Crystal  Case  Functional  Remark  Result
amorphous In-Ga-Zn oxide (In:Ga:Zn = 2:1:2)  Zn atom (neighbours O at 1.93, 1.98, 2.01 and 2.04 Å; nearest metal Zn at 3.02 Å; 3.02 Å from the defect) at interstitial H (charge +1; as a hydroxyl; nearest metals Ga at 2.4 Å, In at 2.4 Å, In at 2.7 Å, Zn at 2.8 Å and Zn at 3.0 Å)  HSE06 ΔSCF on r2SCAN geometries  not checked against measurements; a learned potential made the glass; without the cell's charged background, about 0.2 eV higher per unit of positive charge  core-level Zn 2p binding-energy shift (relative to its element's mean in the defect-free film) -0.05 eV
intermediate in the aqueous oxidation of the Si-H bond of Si(SiH3)(CH3)(OH)-H (a cluster model of silicon with carbon) by H2O2  3 further explicit waters, etchant at 1 mol/L, multistep oxidation; at this point: adduct  B3LYP-D4/C-PCM  -  Si-H distance (bond to the leaving group) 1.491 Å